We ran DFT-r2SCAN on Ca2GaRuO6(10-1) surface (space group P21/c, no. 14) (top layer 2 O, then O, from the bulk band edges) and found that its E_vac − E_VBM is 5.77 eV.
When Cl on O's site in delafossite CuGaO2 (space group R-3m) (in the growth that favours it most) is calculated with r²SCAN with HSE06 band edges, the formation energy in the +1 charge state with the Fermi level at the valence band maximum is 2.19 eV, the formation energy in the 0 charge state with the Fermi level at the valence band maximum is 4.57 eV and the formation energy in the -1 charge state with the Fermi level at the valence band maximum is 7.43 eV.
We ran DFT-r2SCAN on a dilute W solute in UAu2 (space group P6/mmm) (remark: it replaces U) and found that its enthalpy of solution at saturation is 2.17 eV, its ΔV is -3.9 Å³ per solute atom and its impurity moment μ_imp is 0.6 Bohr magnetons.
We ran r²SCAN with HSE06 band edges on an Al_Hf center in HZO (HfZrO4) (space group Cmmm, no. 65) and found that its spectral width of the emission at T = 300 K (e⁻ capture, initial q = 0) is 0.73 eV.
We ran r²SCAN+rVV10 on the (101) surface of In2GeSe (space group I-42d) (ending in half a plane of In over Se, from the bulk band edges) and found that its E_vac − E_VBM is 4.99 eV.
We ran r²SCAN+rVV10 on Ge2SiAs3 (space group C2/m, no. 12) and found that its monolayer thickness t (top to bottom atomic plane) is 4.92 angstrom, its interlayer d-spacing of the bulk is 6.87 angstrom and its d_min (interlayer, atom to atom) is 3.57 angstrom.
We ran DFT-r2SCAN on YCo2In(001) surface (space group Pmma, no. 51) (top layer In, then Y) and found that its outward relaxation of surface In atoms relative to the slab center is -0.06 angstrom.
We ran r²SCAN+rVV10 with HSE06 band edges on a Cd_Hg center in Hg3CdS4 (space group I-42m, no. 121) (site 4d at 0 0.5 0.25, in the growth that favours it most) and found that its formation energy in the +2 charge state with the Fermi level at the valence band maximum is 0.37 eV and its formation energy in the 0 charge state with the Fermi level at the valence band maximum is -0.07 eV.
When Ti2AlN(0001) surface (space group R-3m, no. 166) (top layer Al, then Ti) is calculated with DFT-r2SCAN, the work function is 4.01 eV.
When a V_Ti center in PZT 20/80 (Pb5ZrTi4O15) (space group Cmm2, no. 35) (site 4e at 0 0.3 0.45) is calculated with DFT-HSE06, the (0/+1) CTL above the VBM is 0.35 eV, the (0/+1) CTL below the CBM is 2.85 eV, the (-1/0) CTL above the VBM is 0.68 eV, the (-1/0) CTL below the CBM is 2.52 eV, the (-4/-1) CTL above the VBM is 0.74 eV and the (-4/-1) CTL below the CBM is 2.47 eV.
We ran DFT-r2SCAN on a dilute P solute in Co2AlSi2 (space group P-3m1) (remark: it replaces Al; with a chemical potential of -0.3 eV for the replaced atom) and found that its solution energy relative to the elemental solute is 0.03 eV.
We ran DFT-r2SCAN on Mg2Nb2O7(010) surface (space group C2/m, no. 12) (top layer MgO2, then Nb2O3) and found that its outward relaxation of surface O atoms relative to the slab center is 0.07 angstrom and its outward relaxation of surface Mg atoms relative to the slab center is -0.29 angstrom.
We ran r²SCAN with HSE06 band edges on Lu on Ta's site in LuTaO4 (space group I41/a) (in the growth that favours it most) (remark: further charges may be stable) and found that its formation energy in the 0 charge state with the Fermi level at the valence band maximum is 3.46 eV, its formation energy in the -1 charge state with the Fermi level at the valence band maximum is 4.39 eV and its formation energy in the -2 charge state with the Fermi level at the valence band maximum is 5.48 eV.
We ran DFT-r2SCAN on BiMgO3(01-12) surface (space group R3, no. 146) (top layer O, then O and BiMg and, on the other side, top layer 2 O, then Bi) and found that its avg. surface energy γs is 0.62 J/m^2 and its mean tensile surface stress averaged over in-plane directions is 1.5 N/m.
We ran DFT-HSE06 on O on C's site next to interstitial N in 4H-SiC (space group P63mc) (remark: O_C–N_i(+1) can rearrange into a lower defect; O_C–N_i(0) can rearrange into a lower defect; O_C–N_i can rearrange into a lower defect) and found that its (0/+1) CTL above the VBM is 2.15 eV and its (0/+1) CTL below the CBM is 0.99 eV.
We ran DFT-HSE06 on F_i–Ba_Hf in monoclinic hafnia (space group P21/c, no. 14) (remark: Ba_Hf–F_i can rearrange into a lower defect) and found that its metastable (-2/-1) CTL above the VBM is 2.59 eV, its metastable (-2/-1) CTL below the CBM is 3.10 eV, its metastable (-3/-2) CTL above the VBM is 1.84 eV and its metastable (-3/-2) CTL below the CBM is 3.84 eV.
When SbOF3 (space group P21/c, no. 14) is calculated with r²SCAN+rVV10, the formation energy per atom is -2.12 eV per atom.
When HgAlCl5 (space group P-1) is calculated with r²SCAN+rVV10, the exfoliation energy of the unrelaxed monolayer is 19.0 meV/Å², the interlayer d-spacing of the bulk is 6.70 angstrom and the d_min (interlayer, atom to atom) is 2.97 angstrom.
When Si on P's site in Cd2GeP4 (space group Pnma) (site 4c at 0.1 0.25 0.42) is calculated with r²SCAN with HSE06 band edges, the (-1/0) CTL above the VBM is 0.04 eV and the (-1/0) CTL below the CBM is 1.22 eV.
We ran DFT-r2SCAN on AuRuF6(11-20) surface (space group R-3, no. 148) (top layer F, then F) and found that its mean tensile surface stress (τ11 + τ22)/2 is 0.4 N/m.
When vacancy-ordered double perovskite rubidium hexaiodotellurate(101) surface (space group P4/mnc, no. 128) (top layer I, then RbI) is calculated with r²SCAN+rVV10, the mean tensile surface stress (τ11 + τ22)/2 is 0.0 N/m.
We ran DFT-r2SCAN on the (110) surface of Zr4CN (space group I41md) (ending in 2 Zr over CN) and found that its mean tensile surface stress (τ11 + τ22)/2 is 4.5 N/m.
As measured, Sr2SiO4 (P21/c) has a formation enthalpy of -2329 kJ/mol, or -3.448 eV/atom (monoclinic). When monoclinic strontium orthosilicate is calculated with DFT-r2SCAN, the formation energy per atom is -3.30 eV per atom.
We ran r²SCAN+rVV10 with HSE06 band edges on a V_Bi center in LaMg3Bi3 (space group R-3, no. 148) (in the growth that favours it most) and found that its formation energy in the +3 charge state with the Fermi level at the valence band maximum is 2.24 eV, its formation energy in the +2 charge state with the Fermi level at the valence band maximum is 1.76 eV, its formation energy in the +1 charge state with the Fermi level at the valence band maximum is 1.47 eV, its formation energy in the 0 charge state with the Fermi level at the valence band maximum is 2.19 eV and its formation energy in the -1 charge state with the Fermi level at the valence band maximum is 3.25 eV.